Simulation summary

We ran LDA on ZrSiC2 (space group P63mc) and found that its orientationally averaged effective hole mass (harmonic average) is 0.743 mₑ. We ran PBE+D3(BJ) on W2Mo2Se7Te (space group P3m1) and found that its bulk modulus is 56 GPa. When SnSiO4 (space group C2221) is calculated with PBE, the orientationally averaged effective hole mass (harmonic average) is 4.204 mₑ, the Voigt–Reuss–Hill shear modulus is 17.37 GPa, the isotropic Young's modulus in the Voigt–Reuss–Hill (VRH) scheme is 36.13 GPa and the largest normal-mode wavenumber at the simulation cell's Brillouin-zone center is 1022 1/cm. We ran PBE+U on KMnB3O6 (space group P-1) and found that its maximum local spin moment is 4.610 μ_B. We ran LDA+U on manganese tin tantalum oxide (MnSnTa2O8) (space group C2/m) (↑↓↑↓ spin stacking of (110) planes) (remark: doubtful: it includes the strain energy of another functional's geometry) and found that its E − EFM (FM-initialized reference) is -2.52 meV per Mn atom. When GaAlN2 (space group P3m1) (+2% biaxial strain in the (0001) plane) is calculated with GLLB-SC, the calculated bandgap is 3.91 eV. When TaNb2N3 (space group P-6m2) (-1.5% biaxial strain in the (0001) plane) is calculated with r2SCAN, the DOS within ~0.2 eV of EF is 0.060 states/eV per atom, the ΔE vs. the undeformed cell is 12.78 meV per atom and the half-trace of the in-plane stress tensor (compression negative) is -12.56 GPa. We ran PET-OMat-S (machine-learned potential) on Mg2SSe (space group P-4m2) (+1.2% biaxial strain in the (001) plane) and found that its volume per atom is 25.1 Å^3/atom.